formula & symmetry & method & bulk modulus B$_0$ [GPa] & experiment \\
\hline
cubic BaPbO3 & Pm-3m & LDA & 128 & - \\
wurtzite InSb & - & PBEsol & 43 & InSb (phase not stated): bulk modulus = 46.9 GPa (298 K, cubic, from single-crystal elastic constants) \\
orthorhombic Ti$_2$SnSiO$_8$ & Pmmm, orthorhombic & SevenNet-0 (machine-learned potential) & 216 & - \\
rhombohedral potassium lithium bismuth oxide (KLiBi$_2$O$_6$) & R3, rhombohedral & MACE-MPA-0 (machine-learned potential) & 63 & - \\